Computed values

S2SeSn2Te [Pmc21, No. 26] was studied in DFT-r2SCAN, where its density of states within about 0.4 eV of the Fermi level equals 0.115 states/eV per atom.
Within DFT (LDA), Ru3CoAl4 [Fmmm] is found to have a density of states within about 0.4 eV of the Fermi level of 0.714 states/eV per atom.
Within rVV10, Zn on the Ta site in 1T-tantalum disulfide (5.56% Zn-doped) (remark: doubtful: the cells may differ in a second way, such as a distortion that only some of them made, so their differences needn't come from the stated change) is found to have a density of states within about 0.4 eV of the Fermi level of 0.441 states/eV per atom.
Fe7Zr6 [R-3m, No. 166] was studied in DFT (LDA), where its density of states within about 0.4 eV of the Fermi level equals 1.038 states/eV per atom, its spin polarisation near the Fermi level equals -12.36 % and its largest spin moment on one atom equals 1.731 μB.
Within DFT-HSE06, a neutral Sr vacancy in AuGa4Pd3Sr2 [P-4m2, No. 115] (30 atoms/cell) is found to have a density of states within about 0.4 eV of the Fermi level of 0.399 states/eV per atom.
Neutral Sn on the Ni site (next to 4 Cu, 4 Ni and 4 Sn) in Cu3Ni3Sn2 [Pmmm, No. 47] (32 atoms/cell) was studied in r2SCAN+rVV10, where its density of states within about 0.4 eV of the Fermi level equals 0.433 states/eV per atom.
Ag2Au4Cd3 [C2/m, No. 12] was studied in DFT-PBEsol, where its density of states within about 0.4 eV of the Fermi level equals 0.271 states/eV per atom.
Within DFT (LDA), a neutral As vacancy (next to 5 Sc and 1 Ti) in As5Sc4Ti [I4/m, No. 87] (40 atoms/cell) is found to have a density of states within about 0.4 eV of the Fermi level of 0.416 states/eV per atom.
Ti on the Cr site (site 1 of 3) in Cr3N8W5 [P3m1, No. 156] (16.7% Ti-doped) was studied in DFT-PBEsol, where its density of states within about 0.4 eV of the Fermi level equals 0.515 states/eV per atom, its spin polarisation near the Fermi level equals 18.29 %, its net spin moment of the cell equals 9.1 μB and its largest spin moment on one atom equals 1.507 μB.
Within r2SCAN+D3(BJ)-ATM, Au2Ti [I4/mmm, No. 139] is found to have a density of states within about 0.4 eV of the Fermi level of 0.503 states/eV per atom, a spin polarisation near the Fermi level of 42.80 % and a largest spin moment on one atom of 0.466 μB.
Within vdW-DF3-opt1, neutral Ir on the B site in BCuIr [Fdd2, No. 43] (24 atoms/cell) is found to have a density of states within about 0.4 eV of the Fermi level of 0.424 states/eV per atom.
Y4Ag3Zn [P4/mmm] was studied in AM05, where its density of states within about 0.4 eV of the Fermi level equals 0.894 states/eV per atom.
Zn on the Ge site (4-fold site) in Ca2Ge3Pd4Sn [C222, No. 21] (on 1 of 9 sublattice sites) was studied in DFT-PBEsol, where its density of states within about 0.4 eV of the Fermi level equals 0.480 states/eV per atom.
A neutral interstitial Li atom in AsGa6N3P2 [Pm, No. 6] (24 atoms/cell) was studied in DFT-PBEsol, where its density of states within about 0.4 eV of the Fermi level equals 0.129 states/eV per atom.
Within r2SCAN+rVV10, Y4SiSb2 [I-42d] is found to have a density of states within about 0.4 eV of the Fermi level of 0.764 states/eV per atom.
V substituting for Sn (site 1 of 4) in Sn4S3SeTe4 [P3m1] (1 in 12) was studied in r2SCAN+D3(BJ), where its density of states within about 0.4 eV of the Fermi level equals 0.307 states/eV per atom.
Within DFT-PBEsol, Pt substituting for Ni (site 4 of 4) in Ni9Sn2Sb [P4/mmm] (1 in 36) is found to have a density of states within about 0.4 eV of the Fermi level of 0.601 states/eV per atom.
Within DFT-HSE06, a neutral Y vacancy (14-fold site) in AgCu2Y5 [I4/mcm, No. 140] (32 atoms/cell) is found to have a density of states within about 0.4 eV of the Fermi level of 0.912 states/eV per atom.
A neutral Ti vacancy in MoRuTi2 [P4/mmm, No. 123] (32 atoms/cell) was studied in DFT-PBEsol, where its density of states within about 0.4 eV of the Fermi level equals 0.817 states/eV per atom.
Within DFT-r2SCAN, RuSiY [P4/nmm, No. 129] is found to have a density of states within about 0.4 eV of the Fermi level of 0.590 states/eV per atom.
Within HSE12s, Bi substituting for Sn (next to 6 S) in ZrSnS2Te2 [P3m1] (1 in 8) is found to have a density of states within about 0.4 eV of the Fermi level of 0.198 states/eV per atom.
Ga3Pd2Sr [P6/mmm, No. 191] was studied in r2SCAN+SOC, where its density of states within about 0.4 eV of the Fermi level equals 0.453 states/eV per atom.
Within DFT-PBEsol, a neutral Ta vacancy in IrNbTa2 [P42/mmc, No. 131] (32 atoms/cell) is found to have a density of states within about 0.4 eV of the Fermi level of 0.688 states/eV per atom.
Within MS-B86bl, Co2FePt [P4/mmm, No. 123] is found to have a density of states within about 0.4 eV of the Fermi level of 0.777 states/eV per atom, a spin polarisation near the Fermi level of -51.25 % and a largest spin moment on one atom of 2.951 μB.